With PBEsol ΔSCF on r2SCAN+rVV10 geometries, we obtain for a surface F atom (bonded to Al; 0.1 Å below the adsorbate-free surface's top heavy atom; F-Al 1.66 Å; one of 3 alike) beside intact adsorbed SiH4 on AlN(0001) with 3/4 ML of F (1 ML = one per top-layer Al atom) (adsorption density 1.00 nm⁻²) (remark: its lab check passed, but had no case like this; the slab has an unscreened polarization field; the slab's own field lowers the top's lines by roughly 0.55 eV against the substrate's; a bond of the surface opens) an E$_{B}$(F 1s) (adsorbate-free surface E$_{vac}$ = 0, calibrated to one experimental line) of 690.29 eV.

With HSE06 ΔSCF on r2SCAN+rVV10 geometries, we obtain for an F atom (bonded to Hf of the surface) of reacted F2 (split into 2 × F (on Hf)) on hydroxylated monoclinic HfO2(-111), with 2.3 terminal OH, 2.3 bridging OH and 2.3 H2O per nm² (coverage 0.76 per nm²) (remark: its lab check passed, but had no case like this; other products may be lower) an E$_{B}$(F 1s) (adsorbate-free surface E$_{vac}$ = 0, calibrated to one experimental line) of 688.33 eV.

Calculations on an F atom (in F5W; bonded to W; F-W 1.88 Å) of the adsorbed product of the step WF6 → WF5* + F* on bare Al(111) (coverage 0.91 per nm²) with RPBE ΔSCF on r2SCAN+rVV10 geometries (remark: its lab check passed, but had no case like this; the product may have lower forms) yield a F 1s binding energy (referenced to the Fermi level, calibrated to one measured line) of 683.87 eV.

Calculations on an added F atom (bonded to 1 Ti at 2.08 Å and 2 Zr at 2.14 to 2.64 Å; 2.0 Å into the monoclinic ZrO2(010) from the electrode's outer plane) at F on O's site (2.0 Å into the monoclinic ZrO2(010) from the electrode's outer plane) in a stack of monoclinic ZrO2(010) between TiN(001) electrodes with 5.5 more O per nm² with r2SCAN ΔSCF (remark: atoms' shifts narrowly missed their lab check; one small model of the interface; the oxide's binding energies are probably too high) yield a F 1s BE (vs. E$_{F}$, calibrated to one measured line) of 685.26 eV.